At the PET-OMAD-S (machine-learned potential) level, SnAg2BeS4 (space group I-42m) shows a formation energy from the elements of -0.43 eV per atom.
According to r²SCAN, Hg2PbMgS4 (space group I-42m) has a softest optical mode frequency at q = 0 (negative if unstable) of 14.80 cm^-1.